Crystal, Space group, System, Functional, Result
Ta2TiC3, Pmmm, "N substituting for C (site 2 of 4), 4.17% N", PBEsol, N(E) within ~0.4 eV of EF 0.312 states/eV per atom
CoFeNi4 (1 1 0) surface, No. 25, 4.0 Å film, r2SCAN+rVV10, vacuum work function 5.01 eV
AlGa2Pd4Sc (10-10) surface, No. 166, 3.8 Å film, r2SCAN, N(E) within ~0.2 eV of EF 0.477 states/eV per atom
C3Si4Sn3, No. 1, "neutral vacancy on the C sublattice (V_C) (site 3 of 3), 30-atom cell, from the pure elements", r2SCAN, defect formation enthalpy ΔHf -2.09 eV